{"formula": "the gas-phase ion-pair formation e⁻ + TeMe(NHtBu) → TeMe⁻ + NHtBu⁺ (rearranged) + e⁻", "xc": "CCSD(T)//ωB97X-D3(BJ)", "remark": "not checked against measurements", "thermodynamic threshold (T = 0 K) [eV]": 5.43}